| compound | symmetry | functional | lowest optical phonon frequency at Γ (imaginary shown as negative) [cm⁻¹] |
|---|---|---|---|
| ordered CuCl₀.₅Br₀.₅ | P3m1 | SevenNet-l3i5 (machine-learned potential) | 32.91 |
| Cr₂MoN₃ | P3̄m1 | SevenNet-0 (machine-learned potential) | -38.24 |
| AlIn3As4 | P-43m | PET-OMat-S (machine-learned potential) | 50.62 |
| NbSiC₂ | P3m1 | PET-OMat-S (machine-learned potential) | 64.40 |